First-principles data

Crystal	Space group	System	Theory	Energy relative to the unstrained cell [meV/atom]	Uniaxial stress, positive in tension [GPa]
In3AsS3	Cm	+4.5% [001] uniaxial strain	PBEsol	7.596	1.965